First-principles data

With DFT (r2SCAN), we obtain for Zn4Au4Ca3 in Immm an average Bader volume of Ca of 14.2 Å3, an average Bader volume of Au of 29.7 Å3 and an average Bader volume of Zn of 17.8 Å3.
With r2SCAN+U, we obtain for SrFeSnP3O12 in R-3 an average Bader volume of Sr of 18.8 Å3, an average Bader volume of Fe of 7.5 Å3, an average Bader volume of Sn of 9.5 Å3, an average Bader volume of P of 2.8 Å3 and an average Bader volume of O of 16.0 Å3.
With r2SCAN+rVV10, we obtain for NpHI2 in Cm an average Bader volume of Np of 20.9 Å3, an average Bader volume of H of 8.0 Å3 and an average Bader volume of I of 41.8 Å3.
With r2SCAN+U, we obtain for VCa2BaF8 in P2/m an average Bader volume of Ba of 22.6 Å3, an average Bader volume of Ca of 11.9 Å3, an average Bader volume of V of 11.2 Å3 and an average Bader volume of F of 14.6 Å3.
With DFT (r2SCAN), we obtain for Zn3AgSc6 in P21/m an average Bader volume of Sc of 13.6 Å3, an average Bader volume of Ag of 33.6 Å3 and an average Bader volume of Zn of 28.6 Å3.
Calculations on TcRb2ClF5 in I4mm with DFT (r2SCAN) yield an average Bader volume of Rb of 26.8 Å3, an average Bader volume of Tc of 10.5 Å3, an average Bader volume of Cl of 28.2 Å3 and an average Bader volume of F of 16.8 Å3.
Calculations on Sr3Sc2TeO9 in P-3m1 with DFT (r2SCAN) yield an average Bader volume of Sr of 16.7 Å3, an average Bader volume of Sc of 8.0 Å3, an average Bader volume of Te of 8.0 Å3 and an average Bader volume of O of 13.8 Å3.
With DFT (r2SCAN), we obtain for Np3Se5 in Pnma an average Bader volume of Np of 21.1 Å3 and an average Bader volume of Se of 28.5 Å3.